compound; symmetry; system; theory; remark; result
3-atom iridium cluster on the (110) surface of silicon, each top Si atom capped by one H; -; lowest form found, including any reaction with the surface; r2SCAN+rVV10; it reacts with the surface, and a lower structure may well be missing; "shortest Ir-Ir distance within the cluster 2.87 Å; shortest distance to a surface H atom 1.60 Å; net Hirshfeld spin moment on the cluster 0.3 μB; adhesion energy against the free cluster frozen in this shape (positive if bound) 14.43 eV"
non-crystalline InGaZnO4; -; "Zn atom (bonded to 4 O; 3.77 Å from the defect) at an O vacancy (charge 0; the missing O was bonded to 1 In and 2 Zn; nearest metals Zn at 1.9 Å, In at 1.9 Å, Zn at 2.3 Å, Ga at 2.8 Å and Ga at 3.0 Å)"; r2SCAN meta-GGA; "not checked against measurements; a learned potential made the glass; with the core hole its sign may differ"; "initial-state Zn 1s binding-energy shift (relative to its element's mean in the defect-free film) 0.20 eV; initial-state Zn 1s binding-energy shift (relative to the same atom without the defect) 0.09 eV"
ZrF4 (β polymorph), (100) surface; -; reaction ZrBr* + 3 F* → Zr vacancy + ZrF3Br(g) at a top Zr atom (originally bonded to 6 F), 1.54 nm² cell; rev-vdW-DF2//r2SCAN+rVV10; not checked against measurements; desorption energy of the etch product 2.52 eV
the Ir vacancy on fcc Ir(111); -; ideal cut; r2SCAN meta-GGA; this method missed its lab check on pure metals' adatoms; "migration barrier 2.27 eV; activation energy of diffusion, formation plus migration 3.86 eV"
shorted FeCAP made of (001)-oriented Pca21 Hf0.5Zr0.5O2 and Mo(110) electrodes; -; 8 cation planes thick, ordered alloy, bcc Mo strained to fit the film, abrupt single-domain model, polarization counted from cubic fluorite, with Nb in place of all the outermost cations and 1/2 O added for each outermost cation at its top interface; RPBE on r2SCAN+rVV10 geometries; not checked against measurements; "difference between the polarities in the two interfaces' mean electron barrier (polarized up minus down) -0.11 eV; energy difference between the polarities (polarized up minus down) -0.51 J/m²"
monoclinic HfO2; -; Al-for-Hf substitution, charge -1, C1 symmetry; HSE06 at r2SCAN's lattice; -; mean distance from Al to 2 O neighbours (for the defect's Al) 1.890 Å
α-cristobalite SiO2(101) surface with 4.9 single silanol groups per nm²; -; band of the umbrella of CH3 bonded to In (2 modes per cell) at the reacting site after the step O-H* + InMe3 → O-InMe2* + CH4, 1.6 nm² cell; rev-vdW-DF2; "not checked against measurements; the product may have lower forms"; infrared intensity (per cell, field normal to the surface) 0.9 km/mol
α-Ga2O3; -; Fe-for-Ga substitution, neutral, 5 unpaired electrons; r2SCAN meta-GGA; -; "distance from Fe to O (the 3 nearest O) 1.94 Å; stretching force constant between Fe and O (the 3 nearest O) 6.7 eV/Å²; distance from Fe to O (the 4th to 6th nearest O) 2.12 Å; stretching force constant between Fe and O (the 4th to 6th nearest O) 1.6 eV/Å²"
isolated Ne⁰–Au⁰ atom pair; -; lowest electronic state found, the interaction energy over the bare nuclei's repulsion; scalar-relativistic r2SCAN; not checked against measurements; "screening function (2 Å apart) 0.000206; screening function (2.2 Å apart) 0.000105; screening function (2.4 Å apart) 5.12e-05; screening function (2.6 Å apart) 2.24e-05; screening function (2.8 Å apart) 7.23e-06"
fcc Cu/fcc Ir (111) interface; -; listed from the bottom up, matched at 13:12 surface cells, strained by up to 1.7%, each crystal's close-packed rows turned from the last one's by 16°; r2SCAN meta-GGA; "this method missed its lab check; an idealized interface"; work of adhesion (between the lower Cu and the upper Ir) 3.39 J/m²
polar o-phase (Pca21) HfO2 containing uncompensated O vacancies at a site concentration of 1.56%; -; stress-free, Hf32O63 cell, uniform polarization reversal through the tetragonal structure; r2SCAN+rVV10; -; "volume per cation site (at the transition state) 33.09 Å³; theoretical band gap (at the transition state) 1.98 eV"
a-Al2O3 with an OH site density of 7.2 sites/nm²; -; "tricarbonyl(cycloheptatriene)molybdenum adsorbed on a full inhibitor layer of bis(dimethylamino)dimethylsilane (bound by SiMe2(NMe2)2 + H* → SiC4H12N* + C2H7N; 1.8 per nm²), less one molecule per cell,, 1.11 nm² cell"; transition-state theory on r2SCAN+rVV10; "not checked against measurements; one patch of a glass that a learned potential made; the slab has a lower form; with estimated vibrations"; "Arrhenius activation energy of molecular desorption (250 °C) 1.10 eV; log10 of the prefactor of molecular desorption in s⁻¹ (250 °C) 19.2; log10 of the rate constant of molecular desorption in s⁻¹ (150 °C) 6.2; log10 of the rate constant of molecular desorption in s⁻¹ (250 °C) 8.7; log10 of the rate constant of molecular desorption in s⁻¹ (350 °C) 10.4"
zinc-blende InP; F-43m; vacancy of P, charge +1, atom: P with 4 In at 2.52 to 2.59 Å, 4.2 Å from the defect; HSE06 ΔSCF on r2SCAN geometries; "such values missed their lab check, which had only other elements; one k-point can split like atoms by about 0.3 eV"; core-level P 2p binding-energy shift (relative to the perfect crystal) 0.38 eV
Al2Cu; I4/mcm; Al–vacancy pair on the Cu sublattice; r2SCAN meta-GGA; not checked against measurements; "migration volume (in the basal plane) 6.1 Å³; Vineyard attempt frequency (in the basal plane) 7.8 THz; magnitude of the saddle's imaginary frequency (in the basal plane) 2.1 THz"
CoSi2; Fm-3m; free-standing 1.74 nm thick (111) film, 17 atomic layers, both faces Si-terminated and cut 1.53 Å above the next Si layer; r2SCAN meta-GGA; not checked against measurements; "excess energy over the bulk crystal (0 K, surplus atoms referred to diamond Si) 0.184 eV/atom; excess energy per nominal surface area (0 K, surplus atoms referred to diamond Si) 2.05 J/m²"
isolated P⁰–Pb⁰ atom pair; -; lowest electronic state found, classical scattering by the repulsive part of the potential, by centre-of-mass energy; scalar-relativistic Hartree-Fock; not checked against measurements; "momentum-transfer cross section (at 100 eV) 4.42 Å²; momentum-transfer cross section (at 300 eV) 2.70 Å²; momentum-transfer cross section (at 1000 eV) 1.45 Å²; momentum-transfer cross section (at 3000 eV) 0.728 Å²"
atomistic model 3 of SiO2 on the (001) surface of silicon; -; "interstitial H (charge +1; 4.8 Å into the amorphous SiO2 from the interface; nearest its centre are H at 0.0 Å, O at 1.1 Å and O at 1.4 Å) in a stack"; PBEsol on HSE06 geometries; "atoms' shifts narrowly missed their lab check; one small model of the interface"; "initial-state Si 2p binding-energy shift caused by the defect (one atom 2.5 Å from the defect's centre) 1.13 eV; initial-state O 1s binding-energy shift caused by the defect (one atom 2.7 Å from the defect's centre) 1.10 eV; initial-state O 1s binding-energy shift caused by the defect (one atom 2.8 Å from the defect's centre) 0.96 eV; initial-state O 1s binding-energy shift caused by the defect (one atom 3.0 Å from the defect's centre) 0.82 eV; initial-state Si 2p binding-energy shift caused by the defect (one atom 3.1 Å from the defect's centre) 0.85 eV; initial-state O 1s binding-energy shift caused by the defect (one atom 3.2 Å from the defect's centre) 1.03 eV"
free-standing wz-GaN(11-20) (bulk space group P6_3mc, thickness of 10 cation layers); -; with 1 HCl taken up on each face per 29 Å² cell; r2SCAN+rVV10; "not checked against measurements; sensitive to the arrangement of H; the k-mesh can miss a band edge"; electron affinity (from the bulk band edge, mean of both faces) 4.91 eV
HfSiO4; I4_1/amd; Hf monovacancy, net spin 0 μB at charge -2 and 1 μB at charge -3; r2SCAN meta-GGA; "a lower electronic state was found; one charge is never the lowest (negative U); less sure for a partly filled level; such energies were too low in their lab check"; "vertical emission energy if radiative (electron capture at charge -2) 0.34 eV; vertical photoionization energy (electron release from charge -3) 5.64 eV; vertical emission energy if radiative (hole capture at charge -3) 0.36 eV; vertical photoionization energy (hole release from charge -2) 5.65 eV"
Mo2N(001) slab (β phase, Mo/N termination) with MoO2(NH3)Br2 adsorbed; -; -; rev-vdW-DF2; -; "shortest bond from adsorbate Mo to surface Mo 2.72 Å; shortest bond from adsorbate Br to surface Mo 2.62 Å; shortest bond from adsorbate O to surface Mo 1.97 Å; Mo-Br bond length within the adsorbate 2.71 Å; Mo-N bond length within the adsorbate 2.29 Å; N-H bond length within the adsorbate 1.02 Å"
tetragonal (P42/nmc) HfO2 with Y on 6.25% of the cation sites and compensating vacancies on 1.56% of the O sites; -; clamped to the polar phase's (111) plane at -2% biaxial strain, in its own lowest orientation, one quasi-random Hf30Y2O63 cell; r2SCAN meta-GGA; "not checked against measurements; the tetragonal cell is distorted, and is tetragonal only on average"; theoretical band gap (counting any defect levels) 4.86 eV
wurtzite-structure AlN containing 16.7 at.% beryllium and 16.7 at.% silicon relative to total cations; -; stress-free, one quasi-random Al32Be8Si8N48 cell; DFT (PBEsol); -; "static permittivity perpendicular to c (at fixed strain) 9.15; static permittivity along c (at fixed strain) 10.53"
free-standing (110) slab of monoclinic (P21/c) ZrO2 with 8 cation layers; -; with 5 H2O taken up on each face per 39 Å² cell; one-shot HSE06 on r2SCAN+rVV10 orbitals and geometries; not checked against measurements; energy relative to the bulk monoclinic (P21/c) phase and free H2O at 0 K -190.6 meV per cation
gaseous Rh(MeCp)(C2H4)2; -; name: bis(ethylene)(methylcyclopentadienyl)rhodium; binary-encounter-Bethe (BEB) theory on Hartree-Fock orbitals with an ωB97M-V threshold; "not checked against measurements; Hartree-Fock's electronic state may differ from DFT's"; "electron-impact ionization rate coefficient (Maxwellian electrons, kT = 2 eV) 1.3e-15 m³/s; electron-impact ionization rate coefficient (Maxwellian electrons, kT = 3 eV) 7.9e-15 m³/s; electron-impact ionization rate coefficient (Maxwellian electrons, kT = 5 eV) 4.3e-14 m³/s; electron-impact ionization rate coefficient (Maxwellian electrons, kT = 10 eV) 2.1e-13 m³/s"
bare W(110); -; "tetrakis(tert-butoxo)hafnium adsorbed on a full inhibitor layer of butylphosphonic acid (bound by BuPO3H2 → PC4H10O3* + ½ H2; 5.4 per nm²), less one molecule per cell,, 1.48 nm² cell"; transition-state theory on optB88-vdW//r2SCAN+rVV10; "not checked against measurements; the reference layer relaxed to a lower form; with estimated vibrations"; "log10 of the rate constant of molecular desorption in s⁻¹ (150 °C) 8.6; log10 of the rate constant of molecular desorption in s⁻¹ (250 °C) 10.9; log10 of the rate constant of molecular desorption in s⁻¹ (350 °C) 12.5"
SiMe3(NHSiMe3) adsorbed on 4H-SiC(0001), with one H on each top Si atom; -; coverage 0.64 per nm², intact; r2SCAN+rVV10; -; "net Bader charge on the adsorbate -0.01 e; vacuum level shift on adsorption 0.07 eV"
reaction Ru(chd)(CO)3* → Ru(CO)3* + chd* on Ru(0001) precovered with 10.1 H per nm²; -; 1.59 nm² cell, chd: 1,3-cyclohexadiene; RPBE//rev-vdW-DF2; "the barrier may be too high, as the path starts above the reactants' lowest state; the search may have missed a lower arrangement of the layer; only an estimate, as no saddle converged"; "activation barrier from the adsorbed reactant 1.82 eV; energy of the transition state relative to the gas-phase reactant 1.34 eV"
O2 adsorbed on bare MgO(100); -; coverage 0.71 per nm², intact; ωB97M-V//r2SCAN+rVV10; not checked against measurements; adsorption energy (negative if bound) -0.13 eV
non-crystalline In–Ga–Zn oxide with [In]:[Ga]:[Zn] = 1:1:4; -; "Zn atom (bonded to 4 O; 2.61 Å from the defect) at interstitial H (charge -1; as H on metal; nearest metals Ga at 1.6 Å, Zn at 2.6 Å, Zn at 2.9 Å, Zn at 3.0 Å and Zn at 3.0 Å)"; r2SCAN meta-GGA; "not checked against measurements; a learned potential made the glass; usually not the lowest form at this charge; without the cell's charged background, about 0.2 eV higher per unit of positive charge; with the core hole its sign may differ"; "initial-state Zn 1s binding-energy shift (relative to its element's mean in the defect-free film) 0.01 eV; initial-state Zn 1s binding-energy shift (relative to the same atom without the defect) 0.06 eV"
the reaction MoO2* → MoO* + O* on Mo(321); -; -; rev-vdW-DF2; this method puts whole depositions too far uphill; reaction energy (each species adsorbed separately) 0.12 eV
an isolated pair of neutral Mg and Pt atoms; -; lowest electronic state found, relative to the separate atoms; scalar-relativistic r2SCAN; "not checked against measurements; lacks spin-orbit coupling, which matters here"; "interaction energy (1.5 Å apart) 9.879 eV; interaction energy (1.6 Å apart) 5.316 eV; interaction energy (1.8 Å apart) 0.349 eV; interaction energy (2 Å apart) -1.647 eV; interaction energy (2.2 Å apart) -2.246 eV"
tetragonal (P42/nmc) HfO2 doped with Mo on 6.25% of the cation sites and charge-compensating vacancies on 3.12% of the cation sites; -; stress-free, one quasi-random Hf29Mo2O64 cell; r2SCAN+rVV10; the tetragonal cell is distorted, and is tetragonal only on average; "mean Bader charge of Mo 2.84 e; mean Bader charge of Hf 2.74 e; mean Bader charge of O -1.33 e"